AlₓGa₁₋ₓSb (x = 0.1875)/AlₓGa₁₋ₓSb (x = 0.8125), strained to GaSb (001) / HSE06 with spin–orbit coupling / conduction-band edge of Al₀.₈₁₂₅Ga₀.₁₈₇₅Sb above that of Al₀.₁₈₇₅Ga₀.₈₁₂₅Sb 0.291 eV / valence-band edge of Al₀.₁₈₇₅Ga₀.₈₁₂₅Sb above that of Al₀.₈₁₂₅Ga₀.₁₈₇₅Sb 0.280 eV / theoretical E_g(Al₀.₁₈₇₅Ga₀.₈₁₂₅Sb) 0.800 eV / theoretical E_g(Al₀.₈₁₂₅Ga₀.₁₈₇₅Sb) 1.37 eV
monoclinic MoO₂(010) on top of SnSe(100) (Pnma) / r2SCAN+rVV10 / minimum atom–atom distance between film and substrate 2.66 Å / dipole-induced potential shift at the interface 1.48 eV
film of NaCl(110) on SrCN₂(011̄2), lattice match 2 / r2SCAN+rVV10 with HSE06 band edges / valence-band edge of NaCl above that of SrCN₂ -2.34 eV / conduction-band edge of NaCl above that of SrCN₂ -0.0658 eV
CoSn₂(101) contact on Ba₂PbO₄(001) / r2SCAN+rVV10 with HSE06 band edges (remark: this method failed a lab check: a barrier's change between two metals on one substrate) / electron injection barrier -0.113 eV / hole injection barrier 2.52 eV
GaAs₁₋ₓSbₓ (x = 0.5)/GaAs₁₋ₓSbₓ (x = 0.9375), strained to InP (001) / HSE06 with spin–orbit coupling / conduction-band edge of GaAs₀.₀₆₂₅Sb₀.₉₃₇₅ above that of GaAs₀.₅Sb₀.₅ 0.355 eV / valence-band edge of GaAs₀.₅Sb₀.₅ above that of GaAs₀.₀₆₂₅Sb₀.₉₃₇₅ -0.408 eV / theoretical E_g(GaAs₀.₅Sb₀.₅) 0.741 eV / theoretical E_g(GaAs₀.₀₆₂₅Sb₀.₉₃₇₅) 0.688 eV
TiSi3 on amorphous Al2O3 / r²SCAN (remark: a learned potential made the glass; this method failed a lab check: effective work function on HfO₂) / EWF 4.16 eV
Ca₄PbTi₃O₁₂ [P1̄, No. 2] / r²SCAN / formation enthalpy -3.04 eV/atom
HoAs(100) on top of ScF₃(110), lattice match 2 / r2SCAN+rVV10 / minimum atom–atom distance between film and substrate 2.12 Å / dipole-induced potential shift at the interface -2.17 eV
film of cubic ZnS(110) on Mg₂Sn(110) / r2SCAN+rVV10 with HSE06 band edges / valence-band edge of ZnS above that of Mg₂Sn -1.70 eV / conduction-band edge of ZnS above that of Mg₂Sn 1.67 eV
Be₂HfF₈ [I4₁/acd, No. 142] / r²SCAN / compression modulus 58 GPa
ScB₂(101̄1) on top of CuBSe₂(101) / r2SCAN+rVV10 (remark: this method failed a lab check: work of separation) / ideal work of separation 2.01 J/m2
Ti₂CCl₂–single-layer MoTe₂ interface / r2SCAN+rVV10 / work per unit area to rigidly separate the interface 0.272 J/m2 / interface distance d 3.62 Å / WF of the contact 4.48 eV / sheet-induced vacuum level shift 0.0752 eV
film of SrCN₂(112̄0) on Zn₂SnO₄(100) [spinel (110)] / r2SCAN+rVV10 with HSE06 band edges / valence-band edge of SrCN₂ above that of Zn₂SnO₄ 1.94 eV / conduction-band edge of SrCN₂ above that of Zn₂SnO₄ 3.53 eV
Nb₂C(201) contact on Ar(111) / r2SCAN+rVV10 with HSE06 band edges (remark: this method failed a lab check: a barrier's change between two metals on one substrate) / electron injection barrier 2.58 eV / hole injection barrier 7.83 eV
Li₃Zn₂Be₈B₃O₁₆(103) surface [P4̄, No. 81] / r²SCAN / specific surface energy 1.39 J/m2
F-43m InP(110) on P63/m Ba4Ta2O9(0001), fit 2 / r2SCAN+rVV10 / ideal work of separation 0.686 J/m2 / minimum atom–atom distance between film and substrate 2.18 Å / dipole-induced potential shift at the interface 3.46 eV